Compound	Space group	System	Functional	Remark	Result
MnWC2	P63/mmc	on the lattice of MnWN2	WC	-	density of states within about 0.2 eV of the Fermi level 0.489 states/eV per atom; largest spin moment on one atom 0.549 μB
ScAu₄Sn	No. 216	constrained to the ScCu₄Sn lattice	GGA-PBEsol	-	density of states within about 0.2 eV of the Fermi level 0.599 states/eV per atom
Ru7Ni	Fm-3m	-	WC	doubtful	density of states within about 0.2 eV of the Fermi level 0.974 states/eV per atom
NiAg6Al	P4/mmm	-	GGA-PBEsol	-	density of states within about 0.2 eV of the Fermi level 0.428 states/eV per atom; shear modulus (Hill average) 35.93 GPa; Young's modulus (Hill average) 98.61 GPa; elastic constant C11 150.7 GPa; elastic constant C12 121.3 GPa; elastic constant C13 114.0 GPa
La₂Ni₄ZnGa₃	No. 115	under uniaxial strain of -1.2% in the [110] direction	GGA-PBEsol	-	density of states within about 0.2 eV of the Fermi level 0.778 states/eV per atom; energy relative to the unstrained cell 0.000 meV/atom; uniaxial stress, positive in tension -0.056 GPa
Ag₄CuIn	No. 216	-	PBEsol+SOC	-	density of states within about 0.2 eV of the Fermi level 0.338 states/eV per atom
CaRuCuSi₂	No. 119	(001) plane strained biaxially by -1.5%, remaining dimensions unchanged	WC+SOC	-	density of states within about 0.2 eV of the Fermi level 0.540 states/eV per atom
Hf3Ga2	P4/mbm	+2% biaxial strain in the (001) plane	HSE	-	density of states within about 0.2 eV of the Fermi level 0.748 states/eV per atom; mean in-plane stress, positive in tension 0.511 GPa
Hf₂Ti₂PdCu	No. 65	-1.2% equibiaxial strain in (001)	r²SCAN	-	density of states within about 0.2 eV of the Fermi level 0.610 states/eV per atom; energy relative to the unstrained cell 2.971 meV/atom; mean in-plane stress, positive in tension -2.138 GPa
Co3CuNi4	P4/mmm	-	mBEEF	-	density of states within about 0.2 eV of the Fermi level 0.722 states/eV per atom; spin polarisation near the Fermi level -57.82 %; largest spin moment on one atom 1.904 μB
W₂TiS₂Se₄	No. 156	-	HSE12	-	density of states within about 0.2 eV of the Fermi level 0.116 states/eV per atom
MnFeCo₂Ni₄	No. 25	-3% equibiaxial strain in (001)	LDA	-	density of states within about 0.2 eV of the Fermi level 1.141 states/eV per atom; spin polarisation near the Fermi level -11.47 %; largest spin moment on one atom 2.987 μB